formula & space group & case & functional & remark & result \\
\hline
gas-phase dissociation W(vtms)(CO)4 → W(CO)4 + SiMe3(vinyl) & - & vtms: vinyltrimethylsilane & PBE0-D3(BJ)//ωB97X-D3(BJ) & not checked against measurements & bond strength (BDE, 0 K) 2.10 eV \\
amorphous GaZnO_x (Ga/Zn = 1/1) & - & Zn atom (bonded to 4 O; 2.99 Å from the defect) at an O vacancy holding one H (charge -1; as H on metal; the missing O was bonded to 2 Ga and 1 Zn; nearest metals Ga at 1.8 Å, Ga at 1.8 Å, Zn at 2.4 Å, Zn at 3.0 Å and Zn at 3.3 Å) & HSE06 on r2SCAN geometries & such values missed their lab check; a learned potential made the glass; metals trap two of the electrons & C_Q (e²qQ/h) of ⁶⁷Zn 19.3 MHz \\
pristine Ru(0001) & - & band of the torsion of CH3 bonded to three Ru (2 modes per cell) at the reacting site before the step AlMe2* → AlMe* + Me* (earlier: AlMe3 monomer dissociates at its bond to Me), 1.0 nm² surface cell & rev-vdW-DF2 & such values missed their lab check in r2SCAN+rVV10; one Me had left the Al atom beforehand, which the equation doesn't show; other bonds also changed, which the equation doesn't show & ω_harm (intensity-weighted mean) 465 cm-1 \\
gaseous GaH2Me & - & name: dihydrido(methyl)gallium & binary-encounter-Bethe (BEB) theory on G0W0 levels//ωB97X-D3(BJ) & not checked against measurements & Maxwellian electron-impact ionization rate coefficient at Te = 2 eV 1.7e-16 m³/s; Maxwellian electron-impact ionization rate coefficient at Te = 3 eV 1.5e-15 m³/s; Maxwellian electron-impact ionization rate coefficient at Te = 5 eV 1e-14 m³/s; Maxwellian electron-impact ionization rate coefficient at Te = 10 eV 5.3e-14 m³/s \\
amorphous In-Ga-Zn-O (In:Ga:Zn = 3:1:1) & - & In atom (neighbours O at 2.12, 2.17, 2.17, 2.21 and 2.36 Å; H at 1.92 Å; nearest metal In at 3.14 Å; 1.92 Å from the defect) at an O vacancy holding one H (charge +1; as H on metal; the missing O was bonded to 3 In and 1 Zn; nearest metals In at 2.1 Å, In at 2.2 Å, Zn at 2.6 Å, In at 2.7 Å and Zn at 2.9 Å) & HSE06 on r2SCAN geometries & such values missed their lab check, which had only other elements; a learned potential made the glass & ¹¹⁵In C_Q -79 MHz; asymmetry ηQ of the quadrupole coupling tensor 0.52 \\
Si dangling bond (three O back bonds) near the interface of SiO2 with the polar faces of 4H-SiC & - & 4.6 Å into the amorphous SiO2 from interface 1, the Si face, (0001), of 4H-SiC against SiO2, total charge 0, reaction: Si-H + H2S → Si-SH + H2 & r2SCAN & one path at one site in one model; an end point may not be fully relaxed; not checked against measurements & reactant-state energy measured from the neutral passivated site and a gas-phase H2S molecule at infinite separation 0.25 eV; ΔETS relative to a lone neutral passivated DB and H2S gas 2.23 eV \\
bare β-Si3N4(10-10) & - & C atom (bonded to 3 H and C) of intact adsorbed acetic acid, coverage 0.76 per nm² & r2SCAN ΔSCF on r2SCAN+rVV10 geometries & not checked against measurements; at best metastable, as a reacted form is lower; a bond of the surface opens & C 1s core-level shift with respect to C bound to 3 H and another C in gaseous AcOH -1.65 eV; initial-state C 1s CLS vs. C with 3 H and one C as nearest neighbors in AcOH vapor -0.38 eV; final-state contribution to the C 1s core-level shift relative to C bonded to 3 H and C in gas-phase AcOH -1.27 eV \\
SiCl3OH(ads) → SiCl3(ads) + OH(ads) on Si-terminated WSi2(112) (tetragonal phase) precovered with 12.9×10¹⁴ O atoms/cm² & - & supercell area of 1.24 nm² & r2SCAN+rVV10//rev-vdW-DF2 & the same calculation in rev-vdW-DF2 missed its lab check on clean surfaces' barriers; the surface itself rearranges; may include a further rebuilding of the surface; only an estimate, as no saddle converged; it binds differently on the clean surface; the clean surface's value is doubtful & ΔΔE_TS (covered − clean, each vs. gas phase) 0.53 eV \\
amorphous In-Zn oxide (In:Zn = 1:2) & - & O atom (bonded to 2 In and 2 Zn at 1.92 to 2.25 Å), defect-free, quenched sample 6 & LAK on r2SCAN geometries & such values missed their lab check; a learned potential made the glass; the sign means little, as η is near 1 & ¹⁷O NMR quadrupolar coupling parameter C_Q 1.48 MHz \\
amorphous InZnO_x (In/Zn = 2/1) & - & Zn atom (bonded to 4 O; to 5 O without the defect; 2.64 Å from the defect) at an O vacancy (charge 0; the missing O was bonded to 3 In and 1 Zn; nearest metals In at 1.2 Å, In at 2.2 Å, In at 2.4 Å, Zn at 2.6 Å and In at 3.6 Å) & HSE06 on r2SCAN geometries & such values missed their lab check; a learned potential made the glass; it may ionize in a larger cell & C_Q (e²qQ/h) of ⁶⁷Zn 28.3 MHz \\
wurtzite CdS, space group P6₃mc (No. 186), doped with In at 1.39% of the Cd sites (2.8×10^20 cm^-3) & - & ordered neutral dopants, r2SCAN+rVV10 lattice parameters of the pristine host, spin-orbit coupling neglected & TASK on r2SCAN geometries & not checked against measurements & free-electron count per dopant 1 \\
unsupported 6-cation-layer ZrO2 (-111) slab cleaved from the monoclinic P21/c phase & - & with 2 H2O taken up on each face, doped with 2 N for O and 1 O vacancy per 44 Å² cell, dopants in the second cation layer & r2SCAN+rVV10 & not checked against measurements & mean number of cations bound to N 4; average N–ligand distance in the first coordination shell 2.140 angstrom; average Bader charge on the nitrogen atoms -1.69 e; shortest distance from O vacancy to N 2.26 Å; closest N···N contact distance 3.71 angstrom; change in bond vectors far from the dopant atoms (mean) 0.01 angstrom \\
cubic yttrium sesquioxide & - & defect pair of calcium at the yttrium position and hydrogen at an interstitial site (Ca(Y)–H(i)), charge 0, on the Y site with 6 O at 2.28 Å, atom: Y with 6 O at 2.23 to 2.34 Å and 1 H at 2.36 Å, 2.4 Å from the defect & r2SCAN & - & net Bader charge on Y in the ground state 2.18 e; change in Y Bader charge relative to the perfect crystal -0.02 e \\
reaction Mo(CH2CHCH2)Cp(CO)2* → Mo(CH2CHCH2)Cp(CO)* + CO* on Mo(321) precovered with 10.8 H per nm² & - & supercell area of 1.67 nm² & rev-vdW-DF2 & this method missed its lab check on clean surfaces' barriers; the saddle has no imaginary mode on a rigid slab & ETS relative to the gas-phase reactant -2.73 eV; ΔΔE_TS (covered − clean, each vs. gas phase) 2.46 eV \\
zinc-blende Si0.5Ge0.5 & F-43m, #216 & defect pair of phosphorus at the germanium position and antimony at the silicon position (P(Ge)–Sb(Si)), an ordered alloy, charge +1, spin 1/2, about C3v symmetry, nucleus: Ge with 4 Si at 2.39 to 2.40 Å, 8.19 Å from the atom with the most spin, mean of 3 alike & PBEsol on HSE06 geometries & - & net spin within the atom's Voronoi cell 0.015 electrons \\
gas-phase dissociation TeMePh → TeMe + Ph & - & - & CCSD(T)//ωB97X-D3(BJ) & not checked against measurements & bond strength (BDE, 0 K) 2.70 eV \\